BiAu2Ba4P in #47; MACE-MPA-0 (machine-learned potential); minimum optical phonon frequency ω_min at the Γ point (imaginary modes negative): 28.32 cm^-1
C12H4F4Cl2Se2 in P-1; rVV10 (remark: doubtful: the cell isn't fully relaxed); minimum optical phonon frequency ω_min at the Γ point (imaginary modes negative): 30.25 cm^-1
Al3CrZr3Si2 in #189; PBEsol; minimum optical phonon frequency ω_min at the Γ point (imaginary modes negative): 94.25 cm^-1
FeRuLaSi2 in #119; PET-OMat-S (machine-learned potential); minimum optical phonon frequency ω_min at the Γ point (imaginary modes negative): 130.1 cm^-1
CdSnBr6 in R-3; PET-OMAD-S (machine-learned potential); minimum optical phonon frequency ω_min at the Γ point (imaginary modes negative): 42.13 cm^-1
GaCuNi2 in #123; PBEsol; minimum optical phonon frequency ω_min at the Γ point (imaginary modes negative): 158.7 cm^-1
Au4Pt4Zr in #139; EAM (force field); minimum optical phonon frequency ω_min at the Γ point (imaginary modes negative): 39.16 cm^-1
TaTiHf4 in #38; PET-OMat-S (machine-learned potential); minimum optical phonon frequency ω_min at the Γ point (imaginary modes negative): -55.45 cm^-1
In4Ga2P3As3 in P3m1; PBEsol; minimum optical phonon frequency ω_min at the Γ point (imaginary modes negative): 30.83 cm^-1
C2H3AuClN in #11, at 1 GPa; SevenNet-l3i5+D3(BJ) (machine-learned potential); minimum optical phonon frequency ω_min at the Γ point (imaginary modes negative): 30.84 cm^-1
LiTaSe3 in Pnma; PBEsol; minimum optical phonon frequency ω_min at the Γ point (imaginary modes negative): -140.1 cm^-1
ScSiSe3 in #162; PET-OMAD-S+D3(BJ) (machine-learned potential); minimum optical phonon frequency ω_min at the Γ point (imaginary modes negative): 72.81 cm^-1
CaGdPTe in R3m; SevenNet-0 (machine-learned potential); minimum optical phonon frequency ω_min at the Γ point (imaginary modes negative): 87.57 cm^-1
Sc3Y3AsTe5 in #8; PET-MAD-S 1.6 (machine-learned potential); minimum optical phonon frequency ω_min at the Γ point (imaginary modes negative): 49.65 cm^-1
C16H4Br4N4 in P-1; PET-OMAD-S+D3(BJ) (machine-learned potential) (remark: doubtful: it relaxed to a cell whose proportions differ from the given one's by over 8%); minimum optical phonon frequency ω_min at the Γ point (imaginary modes negative): 46.98 cm^-1
TiTa5Si8 in #38; PET-OMAD-S (machine-learned potential); minimum optical phonon frequency ω_min at the Γ point (imaginary modes negative): 87.57 cm^-1